DFT results

Calculations on Sr2LaCu3O6 (strontium lanthanum copper oxide) in Pmma with HSE yield a calculated electronic band gap of 2.70 eV.
In the lab, Mn3O4 (Pbcm) shows a bulk modulus of 166.6 GPa (high-pressure marokite type, powder, isothermal, zero-pressure value from 10-39 GPa data, derivative assumed 4, static compression). Calculations on Mn3O4 in Pbcm with r2SCAN+U yield a bulk modulus of 159 GPa.
Calculations on CoGaGeO5 in P-1 with r2SCAN+U yield a volume of 10.0 A^3/atom.
With r²SCAN, we obtain for an ordered Na0.5Li0.5LuN4O12(010) slab in P1 a surface energy σ of 0.21 J m-2.
Calculations on a D019 Fe3Ga(0001) slab with r²SCAN yield a WF of 4.80 eV.
With r²SCAN, we obtain for the (010) surface of MgFe4P2 (magnesium iron phosphide) in Pnnm a surface energy σ of 1.80 J m-2.
Calculations on Ag3Sn5Bi2 intermetallic in P3m1 with r2SCAN+rVV10 yield a magnetic moment per atom of 0.00 Bohr magnetons per atom.
With r2SCAN+rVV10, we obtain for NbPdS3 (niobium palladium sulfide) in Pm (remark: the magnetic order is undecided) a magnetic moment per atom of 0.02 Bohr magnetons per atom.
Calculations on W5AuBi intermetallic in Pmm2 (NM calculation) with r²SCAN yield a formation energy per atom of 0.04 eV per atom.
With r²SCAN, we obtain for ZnZrN (zinc zirconium nitride) in Pmma a magnetic moment per atom of 0.00 Bohr magnetons per atom.
With r2SCAN+rVV10, we obtain for BiP2O6F in P21 a ρ_calc of 4.49 g/cm^3 and an atomisation energy per atom of 5.02 eV per atom.
Calculations on Ni2CoMoO6 (nickel cobalt molybdenum oxide) in P-1 with r2SCAN+U yield a calculated electronic band gap of 1.63 eV.